First-principles data

Crystal & Space group & System & Functional & Remark & Result \\
\hline
ZrBaN$_{2}$(001) surface & P4/nmm & - & LDA & - & VBM depth below vacuum 2.56 eV \\
In$_{2}$HgCu$_{2}$S$_{5}$ & Cm & - & r2SCAN & - & lowest antisite pair formation energy 0.07 eV \\
Ti$_{8}$C$_{7}$ & Fm$\bar{3}$m & - & r2SCAN & - & formation energy from the elements -0.95 eV/atom \\
Fe$_{2}$GeSi(103) surface & P4/mmm & ISPIN = 1 & PBEsol & - & E$_{vac}$ − E$_{F}$ 4.76 eV \\
VLiCs$_{2}$O$_{4}$ & Cmc2$_{1}$ & - & r2SCAN & - & magnetic moment per atom 0.00 μB per atom \\
Lu2O3 & Ia-3 & - & r²SCAN+U, at the ground state's structure & - & estimated energy separation from the Ce³⁺ 5d state to the conduction band minimum 0.54 eV \\
Al$_{3}$IrMg$_{2}$(11$\bar{2}$0) surface & P6$_{3}$/mmc & - & r2SCAN & - & surface formation energy 1.10 J/m2 \\
PtNd$_{2}$O$_{4}$(116) surface & I4/mmm & - & r2SCAN & perhaps lowered by a distortion & surface formation energy 1.14 J/m2 \\
HoTl$_{3}$Se$_{3}$ & P2$_{1}$/m & - & r²SCAN+rVV10 & 4f moments left out & magnetic moment per atom 0.00 μB per atom \\
GaCu$_{2}$Se$_{2}$S & Cc & - & a search for surface states (r²SCAN, from the crystal's gap and with no slab) & with no slab calculated & calculated band gap of the surface at the semilocal level 0.00 eV \\
C$_{6}$H$_{5}$N$_{3}$(203) surface & P2$_{1}$/m & - & r2SCAN & - & surface formation energy 0.04 J/m2 \\
Pb$_{3}$Gd(111) surface & Pm$\bar{3}$m & - & RPBE & - & E$_{ads}$(H) from RPBE 0.45 eV; RPBE adsorption energy of OH -0.87 eV; difference in adsorption energy (H minus OH) calculated with the RPBE functional 1.33 eV \\
Mg$_{5}$Pr$_{4}$Ge$_{6}$ & Cmc2$_{1}$ & - & r2SCAN & 4f moments left out & magnetic moment per atom 0.00 μB per atom \\
Bi$_{2}$NiHf$_{4}$ & I4/mcm & - & r2SCAN & - & formation energy from the elements -0.31 eV/atom \\
ZrRh$_{15}$Co$_{8}$S$_{32}$ & Cm & - & r2SCAN & - & modulus of rigidity (G) 46 GPa; Young modulus 122 GPa \\
Zn$_{4}$Ag$_{7}$Mg($\bar{1}$21) surface & P$\bar{1}$ & - & r2SCAN & - & surface formation energy 0.90 J/m2 \\